Computed values

When an O atom (bonded to 2 In, 1 Ga and 1 Zn; 3.27 Å from the defect) at interstitial H (charge -1; as a hydroxyl; nearest metals Zn at 2.4 Å, Ga at 2.5 Å, Zn at 2.6 Å, Ga at 2.7 Å and Zn at 2.7 Å) in non-crystalline In–Ga–Zn oxide with [In]:[Ga]:[Zn] = 1:2:1 is calculated with HSE06 on r2SCAN geometries (remark: such values missed their lab check; a learned potential made the glass; it may ionize in a larger cell; metals trap two of the electrons, and in HSE06 such forms are almost never as stable as charge +1; the sign means little, as η is near 1), the nuclear quadrupole coupling constant C_Q of ¹⁷O is 2.97 MHz.

We ran r2SCAN with semicore states on an O atom (bonded to 2 In, 1 Ga and 1 Zn at 2.00 to 2.17 Å) in reduced-density amorphous InGaZnO4 (ρ = 4.75 g cm⁻³) (non-defective cell, melt-quench realization 5) (remark: such values missed their lab check; a learned potential made the glass) and found that its nuclear quadrupole coupling constant C_Q of ¹⁷O is 1.90 MHz.

We ran r²SCAN on an O atom (bonded to 3 Ga; 3.07 Å from the defect) at an O vacancy holding one H (charge -1; as H on metal; the missing O was bonded to 2 Ga and 2 Zn; nearest metals Ga at 1.4 Å, Ga at 1.7 Å, Ga at 2.1 Å, Ga at 3.0 Å and Ga at 3.6 Å) in amorphous Ga-Zn oxide (Ga:Zn = 5:1) (remark: such values missed their lab check; a learned potential made the glass; metals trap two of the electrons, and in HSE06 such forms are almost never as stable as charge +1) and found that its nuclear quadrupole coupling constant C_Q of ¹⁷O is -5.81 MHz and its η_Q is 0.88.

When an O atom (bonded to 3 Ga; 3.94 Å from the defect) at an O vacancy (charge +2; the missing O was bonded to 4 Ga; nearest metals Ga at 2.2 Å, Ga at 2.2 Å, Ga at 2.5 Å, Ga at 2.7 Å and Ga at 3.5 Å) in amorphous indium gallium oxide with an atomic In:Ga ratio of 1:5 is calculated with r²SCAN (remark: such values missed their lab check; a learned potential made the glass), the nuclear quadrupole coupling constant C_Q of ¹⁷O is 4.50 MHz and the η_Q is 0.54.

We ran LAK on r2SCAN geometries on an O atom (bonded to 1 In, 1 Ga and 1 Zn; to 2 Ga and 1 Zn without the defect; 1.77 Å from the defect) at an O vacancy (charge +2; the missing O was bonded to 2 In and 2 Ga; nearest metals In at 2.2 Å, In at 2.5 Å, Ga at 2.5 Å, Ga at 2.6 Å and In at 3.0 Å) in non-crystalline In–Ga–Zn oxide with [In]:[Ga]:[Zn] = 2:1:1 (remark: such values missed their lab check; a learned potential made the glass; includes a lasting rearrangement of the glass) and found that its nuclear quadrupole coupling constant C_Q of ¹⁷O is -4.39 MHz.

When an O atom (bonded to 1 Ga and 2 Zn; 3.58 Å from the defect) at an O vacancy (charge +2; the missing O was bonded to 2 Ga and 1 Zn; nearest metals Ga at 1.9 Å, Ga at 2.0 Å, Zn at 2.2 Å, Zn at 3.1 Å and Ga at 3.2 Å) in amorphous Ga-Zn oxide (Ga:Zn = 1:1) is calculated with LAK on r2SCAN geometries (remark: such values missed their lab check; a learned potential made the glass), the nuclear quadrupole coupling constant C_Q of ¹⁷O is 3.99 MHz.

We ran LAK on r2SCAN geometries on an O atom (bonded to 2 In and 1 Ga; 1.72 Å from the defect) at interstitial H (charge -1; as a hydroxyl; nearest metals Zn at 2.4 Å, In at 2.5 Å, In at 2.6 Å, In at 2.9 Å and In at 3.1 Å) in non-crystalline In–Ga–Zn oxide with [In]:[Ga]:[Zn] = 5:1:3 (remark: such values missed their lab check; a learned potential made the glass; it may ionize in a larger cell; metals trap two of the electrons, and in HSE06 such forms are almost never as stable as charge +1; includes a lasting rearrangement of the glass) and found that its nuclear quadrupole coupling constant C_Q of ¹⁷O is 3.50 MHz.

We ran LAK on r2SCAN geometries on an O atom (bonded to 2 In and 1 Ga at 1.84 to 2.12 Å) in non-crystalline In–Ga–Zn oxide with [In]:[Ga]:[Zn] = 3:2:1 (non-defective cell, melt-quench realization 1) (remark: such values missed their lab check; a learned potential made the glass) and found that its nuclear quadrupole coupling constant C_Q of ¹⁷O is 4.83 MHz.

We ran r²SCAN on an O atom (bonded to 1 In and 2 Zn; 2.65 Å from the defect) at an O vacancy holding two H (charge 0; as two H on metals; the missing O was bonded to 1 In and 3 Zn; nearest metals Zn at 2.1 Å, Zn at 2.1 Å, Zn at 2.3 Å, In at 2.3 Å and Zn at 3.2 Å) in amorphous indium zinc oxide with an atomic In:Zn ratio of 1:3 (remark: such values missed their lab check; a learned potential made the glass) and found that its nuclear quadrupole coupling constant C_Q of ¹⁷O is 4.94 MHz and its η_Q is 0.53.

We ran r²SCAN on an O atom (bonded to 2 In and 1 Ga; 3.36 Å from the defect) at an O vacancy (charge 0; the missing O was bonded to 1 In, 1 Ga and 1 Zn; nearest metals Ga at 1.6 Å, Zn at 1.6 Å, In at 2.0 Å, In at 3.5 Å and Ga at 3.6 Å) in non-crystalline In–Ga–Zn oxide with [In]:[Ga]:[Zn] = 2:1:2 (remark: such values missed their lab check; a learned potential made the glass) and found that its nuclear quadrupole coupling constant C_Q of ¹⁷O is 5.28 MHz and its η_Q is 0.43.

We ran HSE06 on r2SCAN geometries on an O atom (bonded to 1 In, 1 Ga and 1 Zn at 1.85 to 2.01 Å) in non-crystalline In–Ga–Zn oxide with [In]:[Ga]:[Zn] = 2:2:1 (non-defective cell, melt-quench realization 7) (remark: such values missed their lab check; a learned potential made the glass) and found that its nuclear quadrupole coupling constant C_Q of ¹⁷O is 5.16 MHz.

We ran LAK on r2SCAN geometries on an O atom (bonded to 1 In, 1 Ga and 2 Zn at 1.92 to 2.12 Å) in non-crystalline In–Ga–Zn oxide with [In]:[Ga]:[Zn] = 1:1:2 (non-defective cell, melt-quench realization 2) (remark: such values missed their lab check; a learned potential made the glass) and found that its nuclear quadrupole coupling constant C_Q of ¹⁷O is -1.76 MHz.

We ran LAK on r2SCAN geometries on an O atom (bonded to 4 In; 3.92 Å from the defect) at interstitial H (charge -1; as H on metal; nearest metals In at 1.8 Å, In at 2.0 Å, In at 2.5 Å, In at 3.3 Å and In at 3.7 Å) in In2O3 with an amorphous structure (remark: such values missed their lab check; a learned potential made the glass; usually not the lowest form at this charge) and found that its nuclear quadrupole coupling constant C_Q of ¹⁷O is -2.43 MHz.

When an O atom (bonded to 2 In, 1 Ga and 1 Zn at 1.87 to 2.19 Å) in non-crystalline In–Ga–Zn oxide with [In]:[Ga]:[Zn] = 4:2:3 (non-defective cell, melt-quench realization 5) is calculated with LAK on r2SCAN geometries (remark: such values missed their lab check; a learned potential made the glass), the nuclear quadrupole coupling constant C_Q of ¹⁷O is -2.95 MHz.

We ran r²SCAN on an O atom (bonded to 3 In and 1 Ga; to 2 In and 1 Ga without the defect; 3.02 Å from the defect) at an O vacancy holding one H (charge -1; as H on metal; the missing O was bonded to 3 In and 1 Ga; nearest metals In at 2.1 Å, Ga at 2.2 Å, In at 2.5 Å, In at 2.7 Å and In at 3.7 Å) in amorphous indium gallium oxide with an atomic In:Ga ratio of 3:1 (remark: such values missed their lab check; a learned potential made the glass; it may ionize in a larger cell; metals trap two of the electrons, and in HSE06 such forms are almost never as stable as charge +1) and found that its nuclear quadrupole coupling constant C_Q of ¹⁷O is -3.98 MHz and its η_Q is 0.64.

When an O atom (bonded to 1 In and 3 Zn; 2.52 Å from the defect) at interstitial H (charge -1; as a hydroxyl; nearest metals Zn at 2.4 Å, Zn at 2.4 Å, In at 2.6 Å, Zn at 2.7 Å and Zn at 2.7 Å) in non-crystalline In–Ga–Zn oxide with [In]:[Ga]:[Zn] = 1:3:6 is calculated with r²SCAN (remark: such values missed their lab check; a learned potential made the glass; metals trap two of the electrons, and in HSE06 such forms are almost never as stable as charge +1), the nuclear quadrupole coupling constant C_Q of ¹⁷O is 1.22 MHz and the η_Q is 0.73.

We ran r²SCAN on an O atom (bonded to 3 Ga and 1 Zn; 3.24 Å from the defect) at interstitial H (charge +1; as a hydroxyl; nearest metals Ga at 2.4 Å, In at 2.4 Å, Zn at 2.5 Å, Ga at 2.6 Å and Ga at 2.9 Å) in non-crystalline In–Ga–Zn oxide with [In]:[Ga]:[Zn] = 2:3:1 (remark: such values missed their lab check; a learned potential made the glass) and found that its nuclear quadrupole coupling constant C_Q of ¹⁷O is 2.39 MHz and its η_Q is 0.76.

We ran r2SCAN with semicore states on an O atom (bonded to 3 In and 1 Ga at 1.91 to 2.62 Å) in non-crystalline In–Ga–Zn oxide with [In]:[Ga]:[Zn] = 3:1:1 (non-defective cell, melt-quench realization 1) (remark: such values missed their lab check; a learned potential made the glass) and found that its nuclear quadrupole coupling constant C_Q of ¹⁷O is 3.85 MHz.

We ran r²SCAN on an O atom (bonded to 1 In and 3 Zn; 3.16 Å from the defect) at an O vacancy holding one H (charge +1; as H on metal; the missing O was bonded to 4 Zn; nearest metals Zn at 2.0 Å, Zn at 2.0 Å, Zn at 2.0 Å, Zn at 3.0 Å and Zn at 3.4 Å) in non-crystalline In–Ga–Zn oxide with [In]:[Ga]:[Zn] = 1:1:4 (remark: such values missed their lab check; a learned potential made the glass) and found that its nuclear quadrupole coupling constant C_Q of ¹⁷O is 1.80 MHz and its η_Q is 0.42.

When an O atom (bonded to 3 Ga; 2.50 Å from the defect) at an O vacancy holding two H (charge 0; as two H on metals; the missing O was bonded to 3 Ga; nearest metals Ga at 1.7 Å, Ga at 1.9 Å, Ga at 2.1 Å, Ga at 2.9 Å and Ga at 3.2 Å) in Ga2O3 with an amorphous structure is calculated with r²SCAN (remark: such values missed their lab check; a learned potential made the glass), the nuclear quadrupole coupling constant C_Q of ¹⁷O is 5.57 MHz and the η_Q is 0.34.

We ran HSE06 on r2SCAN geometries on an O atom (bonded to 4 Zn; 3.13 Å from the defect) at an O vacancy holding one H (charge +1; as H on metal; the missing O was bonded to 2 Ga and 1 Zn; nearest metals Ga at 1.8 Å, Zn at 1.9 Å, Zn at 2.5 Å, Ga at 3.2 Å and Zn at 3.6 Å) in amorphous gallium zinc oxide with an atomic Ga:Zn ratio of 1:2 (remark: such values missed their lab check; a learned potential made the glass; includes a lasting rearrangement of the glass) and found that its nuclear quadrupole coupling constant C_Q of ¹⁷O is 4.24 MHz.

We ran r2SCAN with semicore states on an O atom (bonded to 1 In, 1 Ga and 1 Zn at 1.84 to 2.01 Å) in non-crystalline In–Ga–Zn oxide with [In]:[Ga]:[Zn] = 1:4:1 (non-defective cell, melt-quench realization 1) (remark: such values missed their lab check; a learned potential made the glass) and found that its nuclear quadrupole coupling constant C_Q of ¹⁷O is 5.39 MHz.

We ran HSE06 on r2SCAN geometries on an O atom (bonded to 3 Ga; 3.79 Å from the defect) at interstitial H (charge -1; as a hydroxyl; nearest metals Ga at 2.5 Å, Ga at 2.5 Å, Zn at 2.6 Å, Zn at 2.7 Å and Ga at 3.1 Å) in amorphous gallium zinc oxide with an atomic Ga:Zn ratio of 2:1 (remark: such values missed their lab check; a learned potential made the glass; metals trap two of the electrons, and in HSE06 such forms are almost never as stable as charge +1; includes a lasting rearrangement of the glass) and found that its nuclear quadrupole coupling constant C_Q of ¹⁷O is 5.75 MHz.

When an O atom (bonded to 1 In and 2 Ga; 3.25 Å from the defect) at interstitial H (charge -1; as a hydroxyl; nearest metals In at 2.6 Å, In at 2.7 Å, Ga at 2.9 Å, Ga at 3.0 Å and Ga at 3.2 Å) in amorphous indium gallium oxide with an atomic In:Ga ratio of 1:2 is calculated with HSE06 on r2SCAN geometries (remark: such values missed their lab check; a learned potential made the glass; metals trap two of the electrons, and in HSE06 such forms are almost never as stable as charge +1; includes a lasting rearrangement of the glass), the nuclear quadrupole coupling constant C_Q of ¹⁷O is 3.44 MHz.

We ran LAK on r2SCAN geometries on an O atom (bonded to 2 In and 2 Zn; 3.16 Å from the defect) at an O vacancy (charge 0; the missing O was bonded to 3 In and 1 Zn; nearest metals In at 1.5 Å, Zn at 1.8 Å, In at 2.3 Å, In at 2.9 Å and Zn at 3.3 Å) in non-crystalline In–Ga–Zn oxide with [In]:[Ga]:[Zn] = 5:1:6 (remark: such values missed their lab check; a learned potential made the glass) and found that its nuclear quadrupole coupling constant C_Q of ¹⁷O is -2.65 MHz.

We ran r²SCAN on an O atom (bonded to 1 In and 2 Ga; 3.68 Å from the defect) at interstitial H (charge +1; as a hydroxyl; nearest metals Ga at 2.5 Å, Ga at 2.6 Å, Ga at 2.6 Å, In at 2.8 Å and In at 2.9 Å) in amorphous indium gallium oxide with an atomic In:Ga ratio of 2:1 (remark: such values missed their lab check; a learned potential made the glass) and found that its nuclear quadrupole coupling constant C_Q of ¹⁷O is 4.21 MHz and its η_Q is 0.71.

When an O atom (bonded to 3 In and 1 Zn; 2.50 Å from the defect) at an O vacancy (charge 0; the missing O was bonded to 3 In and 1 Zn; nearest metals Zn at 1.9 Å, In at 2.0 Å, In at 2.1 Å, In at 2.3 Å and In at 3.7 Å) in non-crystalline In–Ga–Zn oxide with [In]:[Ga]:[Zn] = 4:1:1 is calculated with r²SCAN (remark: such values missed their lab check; a learned potential made the glass; it may ionize in a larger cell), the nuclear quadrupole coupling constant C_Q of ¹⁷O is 4.60 MHz and the η_Q is 0.50.

We ran r²SCAN on an O atom (bonded to 4 In; 2.68 Å from the defect) at an O vacancy holding one H (charge -1; as H on metal; the missing O was bonded to 4 In; nearest metals In at 1.7 Å, In at 1.9 Å, In at 2.2 Å, In at 3.1 Å and In at 3.7 Å) in non-crystalline In–Ga–Zn oxide with [In]:[Ga]:[Zn] = 10:1:1 (remark: such values missed their lab check; a learned potential made the glass; it may ionize in a larger cell; metals trap two of the electrons, and in HSE06 such forms are almost never as stable as charge +1) and found that its nuclear quadrupole coupling constant C_Q of ¹⁷O is 1.48 MHz and its η_Q is 0.54.